First-principles data

InGaZnO4 with an amorphous structure, Zn atom (bonded to 4 O; 2.81 Å from the defect) at an O vacancy holding two H (charge +2; as one H on metal and a hydroxyl; the missing O was bonded to 3 In and 1 Zn; nearest metals In at 2.0 Å, In at 2.3 Å, In at 2.4 Å, Zn at 2.4 Å and Zn at 3.0 Å)
functional: r2SCAN
remark: such values missed their lab check; a learned potential made the glass
quadrupole coupling C_Q of ⁶⁷Zn: 28.1 MHz
field-gradient asymmetry η: 0.41